DFT results

crystal & space group & system & method & result \\
\hline
HfPdSb & Pnma, no. 62 & cadmium at the antimony position (Cd$_\text{Sb}$), on 1 of 8 sublattice sites & r²SCAN & mean density of states in a window of roughly ±0.4 eV centred on E$_F$ 0.399 states/eV per atom \\
TaW4Mo & P-3m1 & neutral W-on-Ta antisite, 36-atom cell & HSE & mean density of states in a window of roughly ±0.4 eV centred on E$_F$ 0.330 states/eV per atom \\
CoSi$_4$ & P3$_1$21, no. 152 & - & r²SCAN & mean density of states in a window of roughly ±0.4 eV centred on E$_F$ 0.210 states/eV per atom \\
Ti$_5$Pt$_4$Pd & P4/mmm, no. 123 & - & GGA-PBEsol & mean density of states in a window of roughly ±0.4 eV centred on E$_F$ 0.999 states/eV per atom \\
NbSe$_2$ (niobium diselenide) & P6$_3$/mmc, no. 194 & antimony at the niobium position (Sb$_\text{Nb}$) (site 1 of 2), on 1 of 12 sublattice sites & r²SCAN+D3(BJ) & mean density of states in a window of roughly ±0.4 eV centred on E$_F$ 0.593 states/eV per atom \\
HfPd$_6$Al & P4/mmm, no. 123 & scandium at the hafnium position (Sc$_\text{Hf}$), on 1 of 4 sublattice sites & GGA-PBEsol & mean density of states in a window of roughly ±0.4 eV centred on E$_F$ 0.534 states/eV per atom \\
PdCuIn4 & I422 & neutral Cu vacancy, 24-atom cell & r²SCAN & mean density of states in a window of roughly ±0.4 eV centred on E$_F$ 0.397 states/eV per atom \\
ZrTiZn4 & F-43m & In substituting for Zn, 1 in 16 & SOGGA11 & mean density of states in a window of roughly ±0.4 eV centred on E$_F$ 0.846 states/eV per atom; spin polarization near the Fermi level -10.84 %; total spin moment per cell 6.221 μB; max. atomic spin moment m$_s$ 1.033 μB \\
LaMnFeSi$_2$ & I$\bar{4}$m2, no. 119 & neutral silicon-on-manganese antisite (Si$_\text{Mn}$), 25-site supercell & GGA-PBEsol & mean density of states in a window of roughly ±0.4 eV centred on E$_F$ 0.777 states/eV per atom; spin polarization near the Fermi level -18.08 %; total spin moment per cell 9.664 μB; max. atomic spin moment m$_s$ 1.934 μB \\
Ca2Y3S6 & C2/m & neutral Ca-on-Y antisite (site 1 of 2), 33-atom cell & SG4 & mean density of states in a window of roughly ±0.4 eV centred on E$_F$ 0.195 states/eV per atom \\
ordered Zr$_{0.5}$Ti$_{0.5}$VN$_2$ & R3m, no. 160 & oxygen at the nitrogen position (O$_\text{N}$) (site 4 of 8), O doping level: 12.5% & MVS & mean density of states in a window of roughly ±0.4 eV centred on E$_F$ 0.600 states/eV per atom \\
Ta$_4$Pt$_5$Zn & P4/mmm, no. 123 & palladium at the platinum position (Pd$_\text{Pt}$) (site 1 of 3), Pd doping level: 4% & vdW-DF2 & mean density of states in a window of roughly ±0.4 eV centred on E$_F$ 0.542 states/eV per atom \\